{"compound": "Ta3Mo", "space_group": "Pmma", "method": "r2SCAN", "free-carrier plasma frequency [eV]": 6.25, "root-mean-square Fermi velocity [×10⁵ m/s]": 5.51, "λ × ρ_0 [×10⁻¹⁶ Ω m²]": 7.43, "plasma frequency along the direction where it is lowest [eV]": 4.80, "largest principal plasma frequency [eV]": 7.59, "product of bulk resistivity and mean free path (ρ_0λ) along the optimal axis [×10⁻¹⁶ Ω m²]": 5.04}
{"compound": "Sc6CSe3S2", "space_group": "C2/m", "method": "r2SCAN", "avg. Bader vol. (Sc) [Å3]": 10.8, "avg. Bader vol. (C) [Å3]": 19.5, "avg. Bader vol. (Se) [Å3]": 28.2, "avg. Bader vol. (S) [Å3]": 24.7}
{"compound": "TiCrRhGa", "space_group": "F-43m", "method": "r2SCAN", "g(E_F) [per eV per atom]": 0.77}
{"compound": "TbYO2(O2)", "space_group": "Cm", "method": "r2SCAN", "electron effective mass [m₀]": 1.30}
{"compound": "ScTaN2", "space_group": "P63/mmc", "method": "r2SCAN", "reflectance at a wavelength of 450 nm [%]": 55, "reflectance at a wavelength of 550 nm [%]": 49, "reflectance at a wavelength of 633 nm [%]": 46, "reflectance at a wavelength of 650 nm [%]": 45}
{"compound": "Pu6VO12", "space_group": "P-1", "method": "r2SCAN+U", "ΔE_f [eV per atom]": -3.40}
{"compound": "Sc2SnAs", "space_group": "Cmcm", "method": "r2SCAN", "Sc 3d orbital occupancy per atom": 1.8, "centre of gravity of the occupied Sc 3d states with respect to the Fermi energy [eV]": -2.03, "Sn 5s orbital occupancy per atom": 1.4, "centre of gravity of the occupied Sn 5s states with respect to the Fermi energy [eV]": -7.72, "Sn 5p orbital occupancy per atom": 3.1, "centre of gravity of the occupied Sn 5p states with respect to the Fermi energy [eV]": -2.63}
{"compound": "YPd2Pt", "space_group": "P4/mmm", "method": "r2SCAN", "density of states at the Fermi energy including spin-orbit interaction [per eV per atom]": 0.49}